Calculations on amorphous aluminum yttrium hafnium oxide (Al0.59Y0.29Hf0.12O1.56) with r²SCAN+rVV10 (remark: a learned potential made the glass) yield a Cahill-Pohl minimum thermal conductivity at room temperature of 1.1 W m-1 K-1, a high-temperature minimum thermal conductivity (Cahill model) of 1.3 W m-1 K-1, a longitudinal acoustic velocity of 6.14 km/s and a shear sound velocity of 3.27 km/s.

Calculations on amorphous hafnium aluminum lanthanum zirconium oxide (Hf0.33Al0.29La0.25Zr0.13O1.73) with r²SCAN+rVV10 (remark: a learned potential made the glass) yield a Cahill-Pohl minimum thermal conductivity at room temperature of 0.90 W m-1 K-1, a high-temperature minimum thermal conductivity (Cahill model) of 0.99 W m-1 K-1, a longitudinal acoustic velocity of 4.91 km/s and a shear sound velocity of 2.57 km/s.

With r²SCAN+rVV10, we obtain for amorphous tin aluminum zinc oxide (Sn0.57Al0.35Zn0.08O1.745) (remark: a learned potential made the glass) a Cahill-Pohl minimum thermal conductivity at room temperature of 1.1 W m-1 K-1, a high-temperature minimum thermal conductivity (Cahill model) of 1.3 W m-1 K-1, a longitudinal acoustic velocity of 6.03 km/s and a shear sound velocity of 3.21 km/s.

With r²SCAN+rVV10, we obtain for amorphous ITO (Sn:In = 56:44) (remark: a learned potential made the glass) a Cahill-Pohl minimum thermal conductivity at room temperature of 0.95 W m-1 K-1, a high-temperature minimum thermal conductivity (Cahill model) of 1.1 W m-1 K-1, a longitudinal acoustic velocity of 5.24 km/s and a shear sound velocity of 2.67 km/s.